Calculated properties

LDA predicts that a (100) slab of tetragonal Fe2ZrSi2 in I4/mmm, No. 139 (3.8 Å film) (remark: doubtful) has a work function of 4.81 eV.
PBEsol gives a (11-20) slab of rhombohedral In5N2As3 in R3m, No. 160 (5.9 Å film) a surface energy γ of 0.49 J m⁻².
PBE+rVV10L predicts that Al at the Mg position in tetragonal MgZn2O3 in I-4m2, No. 119 (under -2.4% of biaxial strain in the (001) plane, 1 in 5) (remark: doubtful: it includes the strain energy of another functional's geometry) has a ΔE_sub of -0.43 eV.
PBEsol gives monoclinic Mg3ZnCd2Te6 in Cm, No. 8 a volume of 32.7 Å³/atom.
HSE06 gives Cd2HgS2Se in P3m1 a calculated largest energy gap near the Fermi level of 0.925 eV and a calculated gap between the highest occupied and lowest unoccupied levels of 0.925 eV.
HSE06 predicts that orthorhombic Sn3PbSSe2Te in Pmmm, No. 47 (remark: doubtful: it includes the strain energy of another functional's geometry) has a mixing energy relative to Pb4SSe2Te and Sn4SSe2Te in the Pmmm structure of 1.663 meV per atom.
PBEsol gives a (101) slab of tetragonal BaMn2P2 in I4/mmm, No. 139 (3.6 Å film) a total magnetic moment per atom of 1.23 μB/atom.
r2SCAN predicts that a neutral Al vacancy (next to 2 Al, 4 Cu and 6 Ta) in orthorhombic TaCuAl in Amm2, No. 38 (36-atom cell, from the pure elements) has an E_form of 3.41 eV.
PBE gives a (110) slab of B2 TiZn (10.9 Å film) (remark: doubtful: it includes the strain energy of another functional's geometry) a surface energy γ of 1.86 J m⁻².
LDA predicts that a (110) slab of CsCl-type IrAl (10.6 Å film) has a work function of 5.31 eV.
PBEsol gives a (010) slab of orthorhombic Sr2Si in Pnma, No. 62 (5.1 Å film) a mean nearest-neighbor separation of 3.033 Å, a film thickness (nucleus to nucleus) of 2.839 Å and a smallest interatomic separation of 3.033 Å.
PBEsol gives Pb at the Ti position in rhombohedral ordered Zr0.5Ti0.5N in R-3m, No. 166 (1 in 7) an average DOS within approximately ±0.4 eV of the Fermi level of 0.373 states/eV per atom.
PBEsol gives a (110) film of TiFeSb (about 8 Å thick, with Sc for the outermost Ti) a work function of 3.72 eV.
PBEsol+D3 predicts that trigonal In3GaTeSe3 in P3m1, No. 156 has a calculated gap between the highest occupied and lowest unoccupied levels of 0.057 eV.
PBEsol gives a (100) slab of orthorhombic PtPdGe2 in Pmn21, No. 31 (3.6 Å film) a work function of 4.93 eV.
r2SCAN gives a (10-10) slab of 2H-Si0.5Ge0.5 (6.8 Å film, hydrogen-capped) a slab thickness between the outermost non-H nuclei of 4.437 Å and a closest contact distance among atoms other than hydrogen of 2.385 Å.
PET-OMAD-S+D3(BJ) (machine-learned potential) predicts that a (110) slab of tetragonal NbAs in I41md, No. 109 (4.9 Å film) has a surface energy γ of 2.49 J m⁻².
PBE predicts that a (100) slab of tetragonal ZrGeSb in P4/nmm, No. 129 (7.6 Å film) (remark: doubtful) has an average DOS within approximately ±0.2 eV of the Fermi level of 0.579 states/eV per atom.
PET-OMAD-S (machine-learned potential) gives a (010) slab of orthorhombic ordered Ge0.5Si0.5O2 in Cmmm, No. 65 (12.3 Å film) a surface energy γ of 1.09 J m⁻².
PET-OMAD-S (machine-learned potential) predicts that hexagonal CuGa2SiN4 in P-6m2, No. 187 has a lowest ω_opt(Γ) (< 0 if imaginary) of 66.73 cm^-1.
HSE06 gives rhombohedral HgSnCO in R3m, No. 160 a calculated largest energy gap near the Fermi level of 0.356 eV and a calculated gap between the highest occupied and lowest unoccupied levels of 0.356 eV.
HSE06 gives In at the Pt position in a sheet of PtSe2 (14.3% In) a VBM depth below vacuum of 6.19 eV.
MACE-MPA-0 (machine-learned potential) predicts that ilmenite CdSnO3 has a volume of 13.5 Å³/atom.
r2SCAN predicts that the (010) surface of TiGeO4 in Cmmm (16.3 Å film) has an E_vac − E_CBM of 6.60 eV.